{"formula": "monoclinic ZrO2", "case": "molybdenum atom occupying a zirconium lattice site, total spin moment of 1 μB in the +1 charge state and 2 μB in the 0 charge state", "xc": "HISS + one-dimensional multiphonon theory with HSE06 coupling", "remark": "other routes probably dominate; such values missed their lab check badly, and real capture can be far faster", "electron capture cross-section σ_n at 300 K via direct multiphonon emission, defect charge q = +1 before capture [cm²]": 5.2e-22}
{"formula": "monoclinic HfO2", "case": "rhenium atom occupying a hafnium lattice site, total spin moment of 0 μB in the +3 charge state and 1 μB in the +2 charge state", "xc": "r2SCAN + one-dimensional multiphonon theory with HSE06 coupling", "remark": "the host also self-traps holes; the repulsion is overstated; such values missed their lab check badly, and real capture can be far faster", "direct MPE hole capture cross section at 300 K (initial charge +2) [cm²]": 4.5e-23}
{"formula": "beta-Si3N4", "case": "oxygen in an interstitial position, spin state with total moment 1 μB for defect charge +1 and 0 μB for defect charge 0, metastable form of the defect at charge 0", "xc": "DD-r2SCAN + one-dimensional multiphonon theory with HSE06 coupling", "remark": "from an extrapolated curve; such values missed their lab check badly, and real capture can be far faster", "direct MPE hole capture cross section at 300 K (initial charge 0) [cm²]": 7.1e-15}
{"formula": "GaN", "case": "potassium atom occupying a gallium lattice site, total spin moment of 1 μB in the -1 charge state and 0 μB in the -2 charge state", "xc": "HSE06 + one-dimensional multiphonon theory", "remark": "such values missed their lab check badly, and real capture can be far faster", "electron capture cross-section σ_n at 300 K via direct multiphonon emission, defect charge q = -1 before capture [cm²]": 8.5e-21, "electron capture cross-section σ_n at 150 K via direct multiphonon emission, defect charge q = -1 before capture [cm²]": 6.1e-22, "electron capture cross-section σ_n at 450 K via direct multiphonon emission, defect charge q = -1 before capture [cm²]": 5.2e-20, "C_n (300 K, direct multiphonon capture, defect charge q = -1 before capture) [cm³/s]": 2.2e-13, "thermal activation energy of σ_n near 300 K, electron capture at q = -1 [eV]": 0.11}